Formula	Symmetry	Case	Method	Result
YAuCuSi2	#119	-	HSE	density of states within about 0.2 eV of the Fermi level 0.166 states/eV per atom; shear modulus (Hill average) 72.43 GPa; Young's modulus (Hill average) 181.7 GPa; elastic constant C11 205.2 GPa; elastic constant C12 64.68 GPa; elastic constant C13 86.97 GPa
Pt3Cd2Cu	#164	on the lattice of Pt3Ag2Cu	r²SCAN	density of states within about 0.2 eV of the Fermi level 0.481 states/eV per atom
FeNi2Ag	#166	-	r²SCAN	density of states within about 0.2 eV of the Fermi level 0.845 states/eV per atom; mean Fermi velocity 3.989 10⁵ m/s; spin polarisation near the Fermi level -66.82 %; largest spin moment on one atom 3.095 μB
MnFe2Co3	#123	-	HSE	density of states within about 0.2 eV of the Fermi level 0.223 states/eV per atom; spin polarisation near the Fermi level -11.55 %; largest spin moment on one atom 3.678 μB
AuAgIn4	#123	-	HSEsol	density of states within about 0.2 eV of the Fermi level 0.304 states/eV per atom
TaWSe3Te	#156	+1.5% biaxial strain in the (0001) plane	TASK	density of states within about 0.2 eV of the Fermi level 0.422 states/eV per atom
Nb2Ti2CN	#6	on the lattice of Hf2Ti2CN	HSE	density of states within about 0.2 eV of the Fermi level 0.383 states/eV per atom
V2SiMoC4	#156	-1.5% biaxial strain in the (0001) plane	HSE	density of states within about 0.2 eV of the Fermi level 0.280 states/eV per atom; energy relative to the unstrained cell 5.235 meV/atom; mean in-plane stress, positive in tension -4.925 GPa